| crystal | space group | case | method | remark | energy relative to the P3121 structure [meV/atom] |
|---|---|---|---|---|---|
| cubic GeS$_2$ | Pa$\bar{3}$, no. 205 | - | LDA | doubtful: it includes the strain energy of another functional's geometry | 199.5 |
| alpha-B2O3 | P3121 | started as P31 | LDA | doubtful: it includes the strain energy of another functional's geometry | 0.03 |
| monoclinic ZrO$_2$ | C2/m, no. 12 | - | r2SCAN | - | -311.7 |